Calculated properties

| Compound | Space group | Case | Method | Remark | Surface energy [J/m^2] |
|---|---|---|---|---|---|
| Hf₂TaNbC₄ | C2/m | (0 1 0) face, 8.1-Å-thick slab | AM05 | doubtful: it includes the strain energy of another functional's geometry | 3.65 |
| CsAg₃S₂ | C2/m | (1 0 0) face, 21.9-Å-thick slab | PET-OMAD-S+D3(BJ) (machine-learned potential) | - | 0.92 |